DFT results

| compound | system | method | remark | result |
|---|---|---|---|---|
| Ti_i in amorphous Ru₇₀Ta₃₀ | relaxed from the largest voids, site-averaged | RPBE on r²SCAN geometries | not checked against measurements; a learned potential made the glass; some hops end in hardly any well | E_sol(TS) of the lowest-barrier hop, ref. bulk Ti 0.80 eV |
| Sn_i in amorphous Ru₅₀Ta₅₀ | relaxed from the largest voids, site-averaged | RPBE on r²SCAN geometries | not checked against measurements; a learned potential made the glass; other atoms move most in some hops; some hops end in hardly any well | E_sol(TS) of the lowest-barrier hop, ref. bulk Sn 2.09 eV |